Calculated properties

formula & system & functional & remark & result \\
\hline
N-terminated rock-salt TaN(111) / CsCl-type RuAl(110) junction & listed from the bottom up, matched at 12:8 surface cells, strained by up to 2.2%, each crystal's close-packed rows turned from the last one's by 8° & r2SCAN + Landauer transport & this method missed its lab check on sharp joins of pure metals; an idealized interface; a layer is distorted or partly rebuilt; it has moments that may be an artifact & specific resistance 10.5 fΩ m²; mean electron reflection probability (incident from the upper RuAl) 93.4 %; Landauer conductance per area 0.08969 ×10¹⁵ S/m² \\
the (41-52) twin boundary in WC-type TaN & - & r2SCAN + Landauer transport & this method missed its lab check on pure metals' clean boundaries; a lower structure may exist; sensitive to the cell, as the crystal has few channels & specific resistance 91.5 fΩ m²; mean electron reflection probability 75.5 %; Landauer conductance per area 0.008246 ×10¹⁵ S/m² \\